At the r2SCAN level, YMn₈Fe₄ [Cm, monoclinic] shows a bulk modulus of 81 GPa.